DFT results

Q: What does r2SCAN+rVV10 give for a (105)-oriented CaBiO2Cl surface [I4mm, #107]?
A: The surface energy γ is 0.62 J/m².

Task: estimate the r2SCAN+rVV10 result for ordered Ga0.5Al0.5Te [Cmc2_1, #36] (no spin).
Answer: heat of formation -0.43 eV atom⁻¹

Task: estimate the r2SCAN+rVV10 result for Cs8PdI6 [P4/mmm, #123].
Answer: ρ 4.48 g/cm³, formation energy with respect to competing phases 48 meV atom⁻¹ and cohesive energy of the solid 2.69 eV atom⁻¹

Task: estimate the r²SCAN result for Sc4Zr2Cu8Be12Zn3 [C2/m].
Answer: ρ 5.42 g/cm³, formation energy with respect to competing phases 25 meV atom⁻¹, cohesive energy of the solid 4.00 eV atom⁻¹ and DOS at EF 0.35 per eV per atom

Q: What does r²SCAN give for Pd2Sc2O7 [Fd-3m, #227]?
A: The bulk modulus B is 217 GPa.

Task: estimate the r²SCAN result for Ac3AsSe3 [R3c, #161].
Answer: total magnetic moment per atom 0.00 μB/atom

Task: estimate the r²SCAN result for NiZnAs [P-42m, #111].
Answer: total magnetic moment per atom 0.00 μB/atom

Task: estimate the r²SCAN result for CeTh7O16 [R-3m].
Answer: static relative permittivity 21.9

Q: What does r²SCAN give for Ru2Pt [R-3m, #166]?
A: The bulk modulus B is 310 GPa.

Q: What does a search for surface states (r2SCAN+rVV10) give for PbI2 (lead diiodide) [Cccm, #66] (remark: may differ on a face or cut of like energy)?
A: The theoretical extension of empty surface states into the gap from the conduction band edge is 0.00 eV, the theoretical band gap narrowing due to occupied surface states is 0.00 eV and the theoretical part of the energy gap Eg taken up by surface states is 0.00 eV.

Task: estimate the r²SCAN result for La2ThScNi4 [Pm, #6].
Answer: ρ 7.95 g/cm³, formation energy with respect to competing phases 10 meV atom⁻¹, cohesive energy of the solid 4.91 eV atom⁻¹ and DOS at EF 0.72 per eV per atom

Q: What does r2SCAN+rVV10 give for AgHf2Te4 [P2/m, #10]?
A: The heat of formation is -0.74 eV atom⁻¹.

Task: estimate the PBE0 result for Ca2Y2O5 [Cmcm, #63].
Answer: theoretical band gap 5.84 eV

Task: estimate the r²SCAN result for CsTi3O6 [Immm, #71].
Answer: ρ 4.19 g/cm³, formation energy with respect to competing phases -11 meV atom⁻¹, cohesive energy of the solid 6.29 eV atom⁻¹ and DOS at EF 0.37 per eV per atom

Q: What does r²SCAN give for NaLiSiB3 [P63mc]?
A: The total magnetic moment per atom is 0.00 μB/atom.

Q: What does r²SCAN give for a (105)-oriented Ca3Cu2Al2O5S2 surface [I4/mmm, #139]?
A: The surface energy γ is 0.96 J/m².

Q: What does r2SCAN+rVV10 give for CaRe2O8 (calcium perrhenate) [P-3m1, #164]?
A: The shear modulus μ is 18 GPa and the elastic modulus (E) is 44 GPa.

Q: What does r²SCAN give for the (001) surface of TiB2 (titanium diboride) [C2/m, #12]?
A: The surface energy γ is 2.27 J/m².

Q: What does DFT-LDA give for Zr5Mo2Ge2C6 [P6_3/mmc, #194]?
A: The ρ is 7.31 g/cm³, the formation energy with respect to competing phases is 51 meV atom⁻¹ and the DOS at EF is 0.37 per eV per atom.

Task: estimate the r²SCAN result for Zr3Ge4SbTe [Amm2, #38].
Answer: ρ 7.15 g/cm³, formation energy with respect to competing phases -4 meV atom⁻¹, cohesive energy of the solid 4.88 eV atom⁻¹ and DOS at EF 0.18 per eV per atom

Task: estimate the r2SCAN+rVV10 result for ordered TlInSe0.5S1.5 [Fmm2, #42].
Answer: heat of formation -0.68 eV atom⁻¹

Task: estimate the r2SCAN+rVV10 result for a (11-20)-oriented B14As3P11 surface [R3m, #160].
Answer: surface energy γ 2.04 J/m²

Q: What does r²SCAN give for a (210)-oriented ZrWCo4 surface [F-43m, #216]?
A: The surface energy γ is 2.73 J/m².

Q: What does r2SCAN+rVV10 give for a (01-12)-oriented SiB6CP6 surface [R3m, #160] (remark: may be polar)?
A: The surface energy γ is 2.58 J/m².